Crystal; Space group; System; Method; Remark; Result
beta-Ga₂O₃; No. 12; chromium at the gallium position (CrGa), 6-coordinate Ga site, mean Ga–O bond length 2.00 Å, spin-only moments 1 μB (charge +2) and 2 μB (charge +1), charge +2 in a higher-lying local minimum; r2SCAN; "may be a broken-symmetry spin state; the carrier changes its orbital on the way; one charge would lose its carrier to a band; the host also self-traps holes; from an extrapolated curve; such barriers missed their lab check, and real ones can be far lower"; Marcus capture barrier (hole capture at charge +1) 0.31 eV
InGaZnO₄ (amorphous); -; "Ga atom (bonded to 4 O; 3.86 Å from the defect) at an O vacancy (charge +2; the missing O was bonded to 1 Ga and 2 Zn; nearest metals Zn at 1.9 Å, Ga at 2.1 Å, Zn at 2.6 Å, Zn at 2.8 Å and Zn at 3.3 Å)"; r2SCAN; "such values missed their lab check; a learned potential made the glass"; "quadrupole coupling C_Q of ⁷¹Ga -24.7 MHz; field-gradient asymmetry η 0.32"